| crystal | case | functional | remark | result |
|---|---|---|---|---|
| wurtzite Al0.67Sc0.33N with 16.7% La on the cation sublattice | (0001) monodomain film, in-plane biaxial strain -2%, a single quasi-random Al24Sc16La8N48 configuration | r²SCAN | not checked against measurements | C11 213 GPa; C12 129 GPa; C13 117 GPa; C33 223 GPa; C44 60 GPa |
| vacancy-compensated Be-doped Pca2₁ HfO2, Be on 9.38% of cation sites and vacancies on 4.69% of O sites | σ = 0, Hf29Be3O61 SQS (one configuration), monodomain, direction 1 = longest axis, direction 3 = +P defined from the fluorite structure | LDA | not checked against measurements; the polar phase is strongly distorted; a more distorted form of the stress-free polar phase is lower | C11 352 GPa; C22 380 GPa; C33 378 GPa; C23 128 GPa; C13 126 GPa; C12 135 GPa |
| wurtzite AlN alloyed with Zn and Ta at 8.33% and 4.17% of the cation sites, respectively | fully relaxed, single Al42Zn4Ta2N48 SQS, single domain | PBEsol | not checked against measurements | C11 350 GPa; C12 135 GPa; C13 112 GPa; C33 319 GPa; C44 101 GPa |
| Gd–Ga co-doped polar o-phase Hf0.5Zr0.5O2 (Pca2_1) with Gd on 6.25% and Ga on 6.25% of cation sites, compensated by vacancies on 3.12% of O sites | σ = 0, Hf14Zr14Gd2Ga2O62 SQS (one configuration), monodomain, direction 1 = longest axis, direction 3 = +P defined from the fluorite structure | LDA | not checked against measurements | C11 361 GPa; C22 395 GPa; C33 386 GPa; C23 142 GPa; C13 134 GPa; C12 156 GPa |
| wurtzite GaN with Mg on 8.33% of the cation sites and Si on 8.33% of the cation sites | (0001) film at -2% biaxial strain, one quasi-random Ga40Mg4Si4N48 cell, single domain | r2SCAN+rVV10 | not checked against measurements | C11 388 GPa; C12 163 GPa; C13 106 GPa; C33 425 GPa; C44 90 GPa |
| vacancy-compensated Sc-doped Pca2₁ HfO2, Sc on 6.25% of cation sites and vacancies on 1.56% of O sites | biaxially strained (+1%) (111) film, one Hf30Sc2O63 special quasi-random supercell, monodomain state, direction 1 the long axis and direction 3 the polar axis, with P measured from fluorite | r²SCAN | not checked against measurements | C11 338 GPa; C22 394 GPa; C33 398 GPa; C23 124 GPa; C13 93 GPa; C12 126 GPa |
| polar orthorhombic (Pca21) HfO2 with La on 6.25% of the cation sites, Gd on 6.25% of the cation sites and compensating vacancies on 3.12% of the O sites | stress-free, one quasi-random Hf28La2Gd2O62 cell, single domain, axis 1 the long one and 3 along the polarization as counted from fluorite | HSE06 | not checked against measurements; the polar phase is strongly distorted | C11 337 GPa; C22 386 GPa; C33 388 GPa; C23 133 GPa; C13 107 GPa; C12 138 GPa |
| wurtzite GaN with 8.33% B on the cation sublattice | (0001) monodomain film, in-plane biaxial strain +3%, a single quasi-random Ga44B4N48 configuration | r²SCAN | not checked against measurements | C11 318 GPa; C12 89 GPa; C13 88 GPa; C33 359 GPa; C44 105 GPa |
| wurtzite ZnO alloyed with Na and Al at 16.7% and 16.7% of the cation sites, respectively | fully relaxed, single Zn32Na8Al8O48 SQS, single domain | r2SCAN+rVV10 | not checked against measurements | C11 175 GPa; C12 103 GPa; C13 91 GPa; C33 164 GPa; C44 36 GPa |
| Y–Gd co-doped polar o-phase HfO2 (Pca2_1) with Y on 3.12% and Gd on 3.12% of cation sites, compensated by vacancies on 1.56% of O sites | σ = 0, Hf30YGdO63 SQS (one configuration), monodomain, direction 1 = longest axis, direction 3 = +P defined from the fluorite structure | LDA | not checked against measurements | C11 405 GPa; C22 396 GPa; C33 387 GPa; C23 135 GPa; C13 133 GPa; C12 166 GPa |
| wurtzite Al0.75Sc0.25N with compensating vacancies on 4.17% of the cation sites and compensating vacancies on 4.17% of the N sites | stress-free, one quasi-random Al34Sc12N46 cell, single domain | LDA | - | C11 285 GPa; C12 148 GPa; C13 115 GPa; C33 160 GPa; C44 96 GPa |
| wurtzite AlN with Mg on 8.33% of the cation sites and Sn on 8.33% of the cation sites | stress-free, one quasi-random Al40Mg4Sn4N48 cell, single domain | HSE06 | not checked against measurements | C11 368 GPa; C12 133 GPa; C13 107 GPa; C33 336 GPa; C44 109 GPa |
| wurtzite GaN with 12.5% B on the cation sublattice | fully relaxed, single Ga42B6N48 SQS, single domain | r²SCAN | not checked against measurements | C11 387 GPa; C12 137 GPa; C13 106 GPa; C33 397 GPa; C44 107 GPa |
| wurtzite AlN with Y on 8.33% of the cation sites | (0001) film at 0% biaxial strain, one quasi-random Al44Y4N48 cell, single domain | PBEsol | not checked against measurements | C11 334 GPa; C12 138 GPa; C13 115 GPa; C33 301 GPa; C44 100 GPa |
| wurtzite AlN with zirconium substituted on 6.25% of cation sites and a compensating cation-vacancy concentration of 2.08% of cation sites | (0001) monodomain film, in-plane biaxial strain 0%, a single quasi-random Al44Zr3N48 configuration | r²SCAN | not checked against measurements | C11 368 GPa; C12 141 GPa; C13 109 GPa; C33 318 GPa; C44 114 GPa |
| vacancy-compensated Tb-doped Pca2₁ Hf0.5Zr0.5O2, Tb on 12.5% of cation sites and vacancies on 3.12% of O sites | σ = 0, Hf14Zr14Tb4O62 SQS (one configuration), monodomain, direction 1 = longest axis, direction 3 = +P defined from the fluorite structure | r²SCAN | not checked against measurements | C11 318 GPa; C22 374 GPa; C33 378 GPa; C23 130 GPa; C13 108 GPa; C12 137 GPa |